Simulation summary

The Ar interstitial (Arᵢ) in β-vanadium pentoxide was studied in the study of a defect (r2SCAN+rVV10, against HSE06's band edges), where its defect formation energy at mid-gap under the most favorable growth conditions equals 3.86 eV.
Within the study of a defect (r2SCAN, against HSE06's band edges, with one trapped carrier's self-interaction removed), a Li-for-Ga substitution (LiGa) in monoclinic gallium oxide is found to have a defect formation energy at mid-gap under the most favorable growth conditions of 3.24 eV.